- CaZnP (C2/m), (110) surface, 7.4 Å film: DFT-r2SCAN mean nearest-neighbor separation 2.547 Å, geometric slab thickness excluding atomic radii 6.673 Å, shortest interatomic contact 2.343 Å